At the r2SCAN+SOC level, HfTi3Cu2(110) (P4mm, no. 99) (slab thickness = 8.4 Å) shows a workfunction of 4.0 eV.

According to r2SCAN+rVV10, a sheet of Sn2Te2Se (R-3m) (1 layer) (remark: doubtful) has a workfunction of 4.9 eV.

According to r2SCAN+SOC, YTaAl(100) (P4/nmm, no. 129) (slab thickness = 10.1 Å) has a workfunction of 3.5 eV.

At the r2SCAN+SOC level, LaY2ScIn4(11-20) (R-3m, no. 166) (slab thickness = 13.1 Å) shows a workfunction of 3.5 eV.

According to GGA-PBEsol, ZrCoBC(100) (P4/nmm, no. 129) (slab thickness = 6.7 Å) has a workfunction of 4.4 eV.

According to r2SCAN+rVV10, Ba2YS3(11-20) (P-3m1, no. 164) (slab thickness = 12.5 Å) has a workfunction of 1.9 eV.

According to v2-sregTM, the (10-10) surface of NiPo (P63/mmc) (7.2 Å film) has a workfunction of 4.3 eV.

At the r²SCAN level, a (11-20) film of YPd2Sb (roughly 11 angstroms thick, using the ordered phase's crystallographic axes, outermost palladium atoms replaced by silver) shows a workfunction of 4.3 eV.

At the SG4 level, InNiSb(110) (F-43m, no. 216) (slab thickness = 4.4 Å) (remark: doubtful) shows a workfunction of 4.2 eV.

According to GGA-PBEsol, HfZrMoIr(110) (F-43m, no. 216) (slab thickness = 4.6 Å) has a workfunction of 4.2 eV.

At the HSE12 level, the (110) surface of Ir2Sn3 (C2/c) (10.3 Å film) shows a workfunction of 4.5 eV.

According to HSE, a (11-20) film of MgZn2P2 (about 8 Å thick (on the ordered crystal's own axes), with Cu for the outermost Zn) (remark: doubtful: this k-mesh is coarse for a metal) has a workfunction of 5.1 eV.

According to r²SCAN, the (110) surface of Zr4Ag (I4/m) (10.0 Å film) has a workfunction of 3.3 eV.

At the r²SCAN level, Mg2La3In(110) (P4/mmm, no. 123) (slab thickness = 11.0 Å) shows a workfunction of 3.2 eV.

According to GGA-PBEsol, TiNb2(101) (I4/mmm, no. 139) (slab thickness = 12.4 Å) has a workfunction of 3.7 eV.

At the r2SCAN+D3(BJ)-ATM level, the (100) surface of MgSc2Ge2 (P4/mbm) (13.9 Å film) shows a workfunction of 3.3 eV.

At the r²SCAN level, LaScSe2(11-20) (R-3m, no. 166) (slab thickness = 15.9 Å) shows a workfunction of 2.6 eV.

At the GGA-PBEsol level, HgSnBi2(11-20) (R-3m, no. 166) (slab thickness = 6.6 Å) shows a workfunction of 4.0 eV.

According to HSE12s, the (110) surface of Pd2Au6Al (C2/m) (11.6 Å film) has a workfunction of 4.8 eV.

At the r²SCAN level, a (100)-oriented surface of SnAs (tin monoarsenide) (I4mm, no. 107) (slab thickness = 5.9 Å) shows a workfunction of 4.9 eV.

According to r²SCAN, TiW2NbO8(010) (Imm2, no. 44) (slab thickness = 10.3 Å) has a workfunction of 4.2 eV.

According to r²SCAN, FePt4Pd(110) (P4/mmm, no. 123) (slab thickness = 7.7 Å) has a workfunction of 5.2 eV.

At the GGA-PBEsol level, Ru6Al5P(001) (Immm, no. 71) (slab thickness = 18.8 Å) shows a workfunction of 4.8 eV.

At the GGA-PBEsol level, SrAg2Zn2(100) (P4/nmm, no. 129) (slab thickness = 4.5 Å) shows a workfunction of 3.5 eV.